Simulation summary

* amorphous SiO2 with 4.1 OH per nm², MoO2Br2 adsorbed on a full inhibitor layer of (dimethylamino)trimethylsilane (bound by SiMe3(NMe2) + H* → SiC3H9* + C2H7N; 2.8 per nm²), less one molecule per cell,, 1.45 nm² cell, gas at 10 Pa: transition-state theory on optB88-vdW//r2SCAN+rVV10 (remark: not checked against measurements; one patch of a glass that a learned potential made; the slab has a lower form; with estimated vibrations) common logarithm of the fraction of sites occupied by the intact molecule at equilibrium at 400 °C, disregarding reactions -8.8
* bare Ru(0001), methoxo(methyl)bis(methylcyclopentadienyl)hafnium adsorbed on a full inhibitor layer of butanal (bound by butanal → C4H7O* + ½ H2; 3.8 per nm²), 1.57 nm² cell, gas at 10 Pa: transition-state theory on r2SCAN+rVV10 (remark: not checked against measurements; with estimated vibrations) common logarithm of the fraction of sites occupied by the intact molecule at equilibrium at 250 °C, disregarding reactions -7.6
* clean (110) surface of tungsten, HfCl4 adsorbed on a full inhibitor layer of N,N-dimethylaniline (bound by PhNMe2 → C8H10N* + ½ H2; 2.0 per nm²), less one molecule per cell,, lateral cell area 1.48 nm², under 10 Pa of gas: transition-state theory on rev-vdW-DF2//r2SCAN+rVV10 (remark: not checked against measurements; with estimated vibrations) common logarithm of the fraction of sites occupied by the intact molecule at equilibrium at 250 °C, disregarding reactions 0.0
* amorphous Al2O3 with 7.2 OH per nm², MoCl5 adsorbed on a full inhibitor layer of butylphosphonic acid (bound by BuPO3H2 + OH* → PC4H10O3* + H2O; 5.4 per nm²), 1.11 nm² cell, gas at 10 Pa: transition-state theory on rev-vdW-DF2//r2SCAN+rVV10 (remark: not checked against measurements; one patch of a glass that a learned potential made; the reference layer relaxed to a lower form; the slab has a lower form; with estimated vibrations) common logarithm of the fraction of sites occupied by the intact molecule at equilibrium at 400 °C, disregarding reactions -10.1
* NH2/NH-terminated amorphous Si3N4 (4.3 NH2/nm², 4.3 NH/nm²), Mo(CO)6 adsorbed on a full inhibitor layer of CF3COOH (bound by CF3COOH + NH2* → C2O2F3* + NH3; 3.4 per nm²), lateral cell area 1.16 nm², under 10 Pa of gas: transition-state theory on rev-vdW-DF2//r2SCAN+rVV10 (remark: not checked against measurements; one patch of a glass that a learned potential made; the slab has a lower form; with estimated vibrations) common logarithm of the fraction of sites occupied by the intact molecule at equilibrium at 250 °C, disregarding reactions -9.5
* bare TiN(100) slab, HfCl4 adsorbed on a full inhibitor layer of acetylacetone (enol) (bound by Hacac → C5H7O2* + ½ H2; 3.4 per nm²), lateral cell area 1.78 nm², under 10 Pa of gas: transition-state theory on rev-vdW-DF2//r2SCAN+rVV10 (remark: not checked against measurements; with estimated vibrations) common logarithm of the fraction of sites occupied by the intact molecule at equilibrium at 250 °C, disregarding reactions -10.3
* amorphous HfO2 with 6.7 OH per nm², BCl3 adsorbed, 1.19 nm² cell, gas at 10 Pa: transition-state theory on rev-vdW-DF2//r2SCAN+rVV10 (remark: not checked against measurements; includes a surface proton's move; one patch of a glass that a learned potential made) common logarithm of the fraction of sites occupied by the intact molecule at equilibrium at 250 °C, disregarding reactions 0.0